crystal & symmetry & method & net spin moment [Bohr magnetons per atom] \\
\hline
MgGa2N2 & R-3m & DFT (r2SCAN) & 0.00 \\